Calculated properties

According to HSE06 hybrid DFT, ordered Zr$_{0.5}$Ti$_{0.5}$Pd [P4/mmm, no. 123] has a calculated electronic band gap of 0.00 eV. According to DD-RSH-CAM, Sr3Sc2O6 [I4/mmm] has a calculated electronic band gap of 5.39 eV. According to optB88-vdW, PdAs2O6 [P-31m] (-0.5% biaxial strain in the (10-10) plane) has a calculated electronic band gap of 0.00 eV. According to evGW0@r²SCAN, Cd$_3$SSe$_2$ [P3m1, no. 156] has a calculated electronic band gap of 1.57 eV. According to r2SCAN meta-GGA, Mo$_6$RuW$_5$ [Immm, no. 71] has a calculated electronic band gap of 0.00 eV. At the AM05+U+SOC level, BiBr$_6$Cr [C2, no. 5] shows a calculated electronic band gap of 1.32 eV. According to TM, As$_2$CdSn [Ama2, no. 40] (under biaxial strain of +1.5% in the (001) plane) has a calculated electronic band gap of 0.00 eV. Experiment gives unstrained As2CdSn (chalcopyrite, I-42d) a band gap of 0.26 eV (298 K). At the mTASK level, BaIrPtSe$_6$ [P312, no. 149] shows a calculated electronic band gap of 0.00 eV. According to r²SCAN0+SOC, ordered In$_{0.5}$Al$_{0.5}$As [P3m1, no. 156] (using the GaAlAs$_2$ cell parameters) has a calculated electronic band gap of 2.21 eV. At the HSEsol level, AlAu$_4$GaLa$_2$Zn$_2$ [C222, no. 21] (strained +3.6% in shear between [100] and [010]) shows a calculated electronic band gap of 0.00 eV. According to HSE06 hybrid DFT, Ag$_2$Co$_5$Ir [Amm2, no. 38] has a calculated electronic band gap of 0.00 eV. According to PBEsol+DMFT, InPd$_3$Sn$_2$ [P6/mmm, no. 191] (P6/mmm atomic arrangement with 60% mixed pairs) has a calculated electronic band gap of 0.00 eV.